HSE06 ΔSCF on r²SCAN+rVV10 geometries run on OH-terminated m-HfO2(-111) (terminal OH: 2.3 nm⁻², bridging OH: 2.3 nm⁻²), surface O atom (bonded to H and Hf, and to Hf of the adsorbate; donating an H bond to Br; 0.1 Å above the adsorbate-free surface's top heavy atom) beside reacted HfBr4 (split into Br3Hf (on Hf and O) and Br (on Hf)), areal coverage of 0.76 per square nanometer (remark: its lab check passed, but had no case like this; other products may be lower) finished: oxygen 1s ionisation energy referred to the adsorbate-free surface's vacuum level after calibration against a single measured line = 536.66 eV, ΔBE(O 1s) vs. the substrate peak = 1.46 eV
PBEsol ΔSCF on r²SCAN+rVV10 geometries run on clean rutile SnO2(110), surface O atom (bonded to 2 Sn; level with the surface's top heavy atom; one of 6 alike) (remark: its lab check passed, but had no case like this) finished: O 1s core ionization energy (vacuum-level reference, calibrated using one measured peak) = 535.47 eV, ΔBE(O 1s) vs. the substrate peak = -1.36 eV
PBEsol ΔSCF on r²SCAN+rVV10 geometries run on amorphous SiO2 with 4.1 OH per nm², surface O atom (bonded to Si, and to Zr of the adsorbate; accepting an H bond from O; 0.2 Å below the adsorbate-free surface's top heavy atom) beside reacted ZrCp(NMe2)3 (turned into C11H24N3Zr (with H from the slab, on O)), coverage 0.69 per nm² (remark: its lab check passed, but had no case like this; one small patch, and a learned potential made the glass; the surface is metastable, as it has a lower form; other products may be lower) finished: oxygen 1s ionisation energy referred to the adsorbate-free surface's vacuum level after calibration against a single measured line = 536.25 eV, ΔBE(O 1s) vs. the substrate peak = -1.91 eV
PBEsol ΔSCF on r²SCAN+rVV10 geometries run on hydroxylated (111)-oriented MgO slab with 13.1 bridged OH groups per nm², O atom (in CH3O3S; bonded to S, and to 3 Mg of the surface) of the adsorbed product of the step OH* + MeSO3H → O3SMe* + H2O, areal coverage of 1.09 per square nanometer (remark: its lab check passed, but had no case like this; the product may have lower forms) finished: oxygen 1s ionisation energy referred to the adsorbate-free surface's vacuum level after calibration against a single measured line = 535.49 eV, ΔBE(O 1s) vs. the substrate peak = 3.13 eV
r²SCAN ΔSCF on r²SCAN+rVV10 geometries run on clean RuAl(110), O atom (bonded to 2 Al and 2 Ru of the surface; one of 2 alike) of reacted O2 (split into 2 × O (on Al and Ru)), areal coverage of 1.00 per square nanometer (remark: its lab check passed, but had no case like this; other products may be lower) finished: Fermi-referenced O 1s XPS binding energy calibrated to a single measured peak = 529.71 eV
HSE06 ΔSCF on r²SCAN+rVV10 geometries run on silicon (100) surface (2×1) whose dimers each carry one hydrogen atom and one OH group, with all the groups on the same side of the row, O atom (in Cl2MoO2; bonded to Mo) of reacted MoO2Cl2 (inserted into a surface Si-Si bond), areal coverage of 0.85 per square nanometer (remark: its lab check passed, but had no case like this; other products may be lower; less sure, as electrons probably drifted into a level that the hole pulls down) finished: oxygen 1s ionisation energy referred to the adsorbate-free surface's vacuum level after calibration against a single measured line = 535.60 eV
PBEsol ΔSCF on r²SCAN+rVV10 geometries run on amorphous InGaZnO4 with 6.9 OH groups/nm², surface O atom (bonded to Ga and In; accepting an H bond from N; 1.2 Å below the adsorbate-free surface's top heavy atom) beside reacted ZrCp(NMe2)3 (turned into C11H24N3Zr (with H from the slab, on Ga and O)), areal coverage of 0.86 per square nanometer (remark: its lab check passed, but had no case like this; one small patch, and a learned potential made the glass; the surface is metastable, as it has a lower form; other products may be lower) finished: oxygen 1s ionisation energy referred to the adsorbate-free surface's vacuum level after calibration against a single measured line = 534.60 eV, ΔBE(O 1s) vs. the substrate peak = -0.04 eV
PBEsol ΔSCF on r²SCAN+rVV10 geometries run on (2×2)-O_hcp/Ru(0001) at θ_O = 0.25, surface O atom (bonded to 3 Ru, and to Mo of the adsorbate; level with the adsorbate-free surface's top heavy atom) beside intact adsorbed MoOCl4, areal coverage of 0.99 per square nanometer (remark: its lab check passed, but had no case like this; at best metastable, as a reacted form is lower) finished: Fermi-referenced O 1s XPS binding energy calibrated to a single measured peak = 531.23 eV
PBEsol ΔSCF on r²SCAN+rVV10 geometries run on hydroxylated (0001) surface of α-Al2O3 with a bridging OH density of 15.3 nm⁻² finished: O 1s core-electron binding energy (CEBE) in the slab interior at ~4 Å depth, referred to vacuum and anchored to one measured line = 534.34 eV
PBEsol ΔSCF on r²SCAN+rVV10 geometries run on clean Mo(110), O atom (bonded to H and C, and to Mo of the surface) of intact adsorbed CF3COOH, areal coverage of 0.89 per square nanometer (remark: its lab check passed, but had no case like this) finished: Fermi-referenced O 1s XPS binding energy calibrated to a single measured peak = 533.39 eV
PBEsol ΔSCF on r²SCAN+rVV10 geometries run on AlN(0001), with NH2 on three in four of the top Al atoms and NH3 on the rest, O atom (in C5HF6O2, which has no bond to the surface; bonded to C; accepting an H bond from N; one of 2 alike) of reacted hexafluoroacetylacetone (enol) (split into C5HF6O2 (with no bond to the surface) and H (on N)), coverage 1.00 per nm² (remark: its lab check passed, but had no case like this; the slab has an unscreened polarization field; the slab's own field lowers the top's lines by roughly 0.55 eV against the substrate's; other products may be lower) finished: oxygen 1s ionisation energy referred to the adsorbate-free surface's vacuum level after calibration against a single measured line = 535.01 eV
r²SCAN ΔSCF on r²SCAN+rVV10 geometries run on clean Rh(111), O atom (bonded to N) of intact adsorbed NO, areal coverage of 1.01 per square nanometer finished: Fermi-referenced O 1s XPS binding energy calibrated to a single measured peak = 530.67 eV
PBEsol ΔSCF on r²SCAN+rVV10 geometries run on Ir(111) with one fcc-bound O atom per four top-layer Ir atoms (2×2 periodicity), surface O atom (bonded to Ir, and to B of the adsorbate; 0.8 Å above the adsorbate-free surface's top heavy atom) beside intact adsorbed BCl3, areal coverage of 0.98 per square nanometer (remark: its lab check passed, but had no case like this; partly dissociated, with a bond stretched by over 18%; a bond of the surface opens) finished: Fermi-referenced O 1s XPS binding energy calibrated to a single measured peak = 529.76 eV
r²SCAN ΔSCF on HSE06 geometries run on amorphous Al2O3 on (-201) β-Ga2O3, mean line of the regular O atoms inside the amorphous Al2O3 in a stack (remark: one small model of the interface; the glass has partly ordered; includes this model's interface dipole) finished: core-level O 1s binding energy (from the valence band maximum of β-Ga2O3, calibrated to one measured line) = 528.67 eV
r²SCAN ΔSCF on r²SCAN+rVV10 geometries run on hydroxyl-covered monoclinic ZrO2(-111) with a bridging OH density of 4.5 × 10¹⁴ cm⁻², surface O atom (bonded to 3 Zr, and to Zr of the adsorbate; 0.9 Å below the adsorbate-free surface's top heavy atom) beside the adsorbed product of the step O-Zr(NMe2)3* + O3 → O-Zr(NMe2)2(NMeCH2-OOOH)* (earlier: Zr(NMe2)4 binds at O-H and loses NMe2 as HNMe2), areal coverage of 0.75 per square nanometer (remark: its lab check passed, but had no case like this; the product may have lower forms) finished: oxygen 1s ionisation energy referred to the adsorbate-free surface's vacuum level after calibration against a single measured line = 534.56 eV, ΔBE(O 1s) vs. the substrate peak = -0.10 eV, ΔBE_initial(O 1s) vs. substrate peak = -0.03 eV, final-state component of the O 1s CLS (referenced to the substrate line) = -0.07 eV
r²SCAN ΔSCF on r²SCAN+rVV10 geometries run on GaN(0001) surface with 3/4 of the topmost Ga atoms terminated by OH and the remaining 1/4 by H2O, surface O atom (bonded to H and Ga, and to Hf of the adsorbate; donating an H bond to O; level with the adsorbate-free surface's top heavy atom; one of 3 alike) beside the adsorbed product of the step O-H* + HfCl4 → O-HfCl3* + HCl, areal coverage of 0.95 per square nanometer (remark: its lab check passed, but had no case like this; the slab has an unscreened polarization field; the surface is metastable, as it has a lower form; the slab's own field lowers the top's lines by roughly 0.2 eV against the substrate's; the product may have lower forms) finished: oxygen 1s ionisation energy referred to the adsorbate-free surface's vacuum level after calibration against a single measured line = 536.80 eV